First-principles data

At the r2SCAN meta-GGA level, CoSn8 (space group P-62m) shows a N(E) within ~0.2 eV of E_F of 0.508 states/eV per atom.
According to HSE06 hybrid DFT, a (0001) film of Y4Ru2Ag (about 8 Å thick (on the ordered crystal's own axes), with La for the outermost Y) has a N(E) within ~0.2 eV of E_F of 0.405 states/eV per atom.
At the N12 level, the (110) surface of TaPt (space group Cmcm) (10.8 Å film) shows a N(E) within ~0.2 eV of E_F of 1.039 states/eV per atom.
At the BLYP level, a (110) film of Zr2TaFe (about 9 Å thick) shows a N(E) within ~0.2 eV of E_F of 0.940 states/eV per atom and a spin polarization P close to the Fermi level of -2.33 %.
According to DFT (PBEsol), the Ta6W5Ru (001) surface (space group Immm) (13.6 Å film) has a N(E) within ~0.2 eV of E_F of 0.666 states/eV per atom.
According to HSE06 hybrid DFT, the Nb2WSi2 (101) surface (space group P4/mbm) (9.3 Å film) has a N(E) within ~0.2 eV of E_F of 0.443 states/eV per atom.
According to HISS, the Ag5Al4 (100) surface (space group I4/mmm) (8.7 Å film) has a N(E) within ~0.2 eV of E_F of 0.246 states/eV per atom.
According to DFT (PBEsol), the VPt4 (101) surface (space group I4/m) (9.8 Å film) has a N(E) within ~0.2 eV of E_F of 1.137 states/eV per atom.
According to r2SCAN+D3(BJ), the (10-10) surface of Ti2Cu3Al (space group P63/mmc) (4.3 Å film) has a N(E) within ~0.2 eV of E_F of 0.684 states/eV per atom, a spin polarization P close to the Fermi level of 31.31 % and a largest local spin magnetic moment μ_spin of 1.264 μB.
At the HSE06 hybrid DFT level, the (11-20) surface of Hf2NiCu3Ga2 (space group P3m1) (4.1 Å film) shows a N(E) within ~0.2 eV of E_F of 0.450 states/eV per atom.
At the r2SCAN+SOC level, the Ba2Sc2Sb2P (100) surface (space group I4/mmm) (4.9 Å film) shows a N(E) within ~0.2 eV of E_F of 1.048 states/eV per atom.
At the r2SCAN+rVV10 level, the Au2Ag6Sb (010) surface (space group Immm) (4.3 Å film) shows a N(E) within ~0.2 eV of E_F of 0.335 states/eV per atom.
According to DFT (PBEsol), the Mg3RhAg2 (10-10) surface (space group P-3m1) (7.8 Å film) (remark: doubtful) has a N(E) within ~0.2 eV of E_F of 0.382 states/eV per atom.
At the WC level, a (100)-oriented slab of Ba2In3Bi2 (about 12 Å thick (on the ordered crystal's own axes)) shows a N(E) within ~0.2 eV of E_F of 0.569 states/eV per atom.
According to DFT (PBEsol), the BaCu2Si (100) surface (space group Pmmn) (8.3 Å film) (remark: doubtful) has a N(E) within ~0.2 eV of E_F of 0.502 states/eV per atom.
At the r2SCAN+SOC level, the AuCu2Zn (110) surface (space group Pmmm) (4.4 Å film) (remark: doubtful) shows a N(E) within ~0.2 eV of E_F of 0.354 states/eV per atom.
According to DFT-LDA, rutile VO2 has a N(E) within ~0.2 eV of E_F of 0.664 states/eV per atom, a spin polarization P close to the Fermi level of 51.22 % and a largest local spin magnetic moment μ_spin of 0.890 μB.
According to WC, the (001) surface of Ta3Au2 (space group I4/mmm) (15.2 Å film) has a N(E) within ~0.2 eV of E_F of 0.744 states/eV per atom.
At the DFT (PBEsol) level, the Pt5Sn (100) surface (space group C2/m) (4.2 Å film) shows a N(E) within ~0.2 eV of E_F of 1.479 states/eV per atom.
At the TM level, the In5AlAs3Sb3 (110) surface (space group Amm2) (8.2 Å film) shows a N(E) within ~0.2 eV of E_F of 0.286 states/eV per atom.
At the HSE06 hybrid DFT level, a (010)-oriented slab of Ir2Pt (about 12 Å thick) shows a N(E) within ~0.2 eV of E_F of 0.743 states/eV per atom.
According to MS-B86bl, the TiTaNbIr (110) surface (space group F-43m) (8.9 Å film) has a N(E) within ~0.2 eV of E_F of 1.060 states/eV per atom.
At the HSE06 hybrid DFT level, the YScCu (110) surface (space group I4mm) (14.1 Å film) shows a N(E) within ~0.2 eV of E_F of 0.755 states/eV per atom.
According to HSE06 hybrid DFT, a (110)-oriented slab of ZrAuZn2 (about 9 Å thick) (remark: doubtful) has a N(E) within ~0.2 eV of E_F of 0.385 states/eV per atom.
At the DFT (PBEsol) level, a (10-11)-oriented slab of VB2 (about 8 Å thick) shows a N(E) within ~0.2 eV of E_F of 0.366 states/eV per atom.
According to DFT (PBEsol), the LaPd2Ga (11-20) surface (space group R-3m) (13.1 Å film) has a N(E) within ~0.2 eV of E_F of 0.584 states/eV per atom.
At the DFT (PBEsol) level, a (110)-oriented slab of MgIrZn (about 9 Å thick, with Cd for the outermost Mg) shows a N(E) within ~0.2 eV of E_F of 0.522 states/eV per atom.
According to r2SCAN meta-GGA, the Co3Al2Si (110) surface (space group P4/mmm) (3.9 Å film) has a N(E) within ~0.2 eV of E_F of 0.428 states/eV per atom and a largest local spin magnetic moment μ_spin of 1.611 μB.
At the HSE03 level, a (110)-oriented slab of HgTl (about 11 Å thick) (remark: doubtful) shows a N(E) within ~0.2 eV of E_F of 0.426 states/eV per atom.
At the SG4 level, a (100)-oriented slab of Sc5SiSe4 (about 9 Å thick ({310} on the underlying cubic axes), with S for the outermost Se) shows a N(E) within ~0.2 eV of E_F of 0.512 states/eV per atom.
According to HSE06 hybrid DFT, a (001)-oriented slab of Au2Cu3 (about 15 Å thick, with Ag for the outermost Au) has a N(E) within ~0.2 eV of E_F of 0.211 states/eV per atom.
At the HSE06 hybrid DFT level, Ta6Nb (space group C2/m) shows a N(E) within ~0.2 eV of E_F of 1.096 states/eV per atom.